First-principles data

## ordered Rb0.5K2.5As in P3m1, no. 156
PBEsol results
stiffness matrix element C44: 5.18 GPa
VRH Poisson's ratio: 0.297
longitudinal wave speed cL in a polycrystal: 3.060 km/s
transverse acoustic velocity vT in polycrystalline form: 1.643 km/s
θD from elastic constants: 163.5 K

## SrAg2GaSi(100) slab in I4mm, no. 107, 4.4 Å thick film
HSE06 results
remark: doubtful: it includes the strain energy of another functional's geometry
specific surface energy: 0.87 J/m2

## GaGeSe in R-3m, no. 166, two-dimensional crystal, 1 ML
PBEsol+D3(BJ) results
remark: doubtful: it includes the strain energy of another functional's geometry
heat of formation: -0.26 eV/atom

## Sc3SnO in C2/m, Bi substituting for Sn, 1 in 6
LDA results
density of electronic states g(E) within roughly 0.4 eV on either side of the Fermi level: 0.869 states/eV per atom

## MoIr3 in P63/mmc, no. 194, La incorporated on the Mo sublattice (La_Mo), substituted fraction x = 1/6
PET-MAD-S 1.6 (machine-learned potential) results
substitutional energy: 1.20 eV

## NaMoF6 in Fm-3m, (001) surface, 12.5 Å film
HSE06 results
total magnetic moment per atom: 0.12 μ_B/atom

## ThPd2Ge2, slab model of the (100) surface, thickness ~8 Å, Ga replacing the outermost Ge atoms
r2SCAN results
work function Φ: 4.12 eV

## Sc25Cd2N27 in I4/mmm, middle pair
r²SCAN+rVV10 results
density of electronic states g(E) within roughly 0.4 eV on either side of the Fermi level: 0.177 states/eV per atom

## Fe2CoPdNi2 in C2/m, no. 12
r2SCAN results
cell volume per atom: 12.0 Å³/atom

## ScAlO3 perovskite in Pnma
LDA results
calculated largest spacing between adjacent energy levels near the Fermi level: 4.536 eV
calculated gap between the highest occupied and lowest unoccupied levels: 4.536 eV

## Y5Rh2Pt in Fmmm, no. 69, neutral Pt-on-Rh antisite defect (Pt_Rh), 32-atom supercell
r²SCAN+rVV10 results
density of electronic states g(E) within roughly 0.4 eV on either side of the Fermi level: 0.780 states/eV per atom

## NaBaAgSnSe4(100) slab in I-4, no. 82, 3.7 Å thick film
mBEEF results
ionization potential: 6.19 eV

## Hf4PdCu in Cmmm, no. 65, Zn incorporated on the Cu sublattice (Zn_Cu), substituted fraction x = 1/6
PBEsol results
density of electronic states g(E) within roughly 0.4 eV on either side of the Fermi level: 0.604 states/eV per atom

## CeH2P2O6 in P-3m1, no. 164, two-dimensional crystal, 1 ML
r²SCAN+D3(BJ) results
heat of formation: -2.22 eV/atom

## Ge8SiC in Imm2, no. 44, Al incorporated on the Si sublattice (Al_Si), substituted fraction x = 1/5
r2SCAN results
density of electronic states g(E) within roughly 0.4 eV on either side of the Fermi level: 0.097 states/eV per atom

## InSnSb in R3m
r²SCAN+SOC results
cell volume per atom: 29.8 Å³/atom